{"compound": "ordered Ge₀.₂₅Si₀.₇₅O₂", "space_group": "C2/m", "system": "-0.8% isotropic strain within the (001) plane", "method": "PBEsol", "longest distance from O to its first shell of neighbours [Å]": 1.901, "strain normal to the (001) plane [%]": 0.827}
{"compound": "ZnInAlO₄", "space_group": "Imma", "system": "-4.5% uniaxial strain parallel to [010]", "method": "r²SCAN", "longest distance from O to its first shell of neighbours [Å]": 2.169, "mean transverse strain [%]": 1.317}